Calculated properties

crystal, space group, system, functional, remark, calculated band gap E_g [eV]
BrHf₂IN₂, -, atomically thin sheet, GGA-PBE, -, 1.1
MoS₄W, -, atomically thin sheet, GGA-PBE, -, 1.7
AgB₂CuH₈, P3m1, -, PW91, -, 2.6
ScInGa2O6, R3, -0.75% biaxial strain in the (0001) plane, GGA-PBEsol, -, 2.8
spinel Ga₂MgO₄, Fd-3m, +2% equibiaxial strain in (001), HSE06@PBE, -, 4.5
AsBiLi₆O₈, P2, -, HSE06@PBE, -, 3.6
LuO₃Y, P3m1, 10 GPa, HSE06@PBE, "doubtful: the k-points may have missed a band edge, or a crossing of bands", 6.4
NbTaW₂, Pmmm, -, r²SCAN, -, 0.0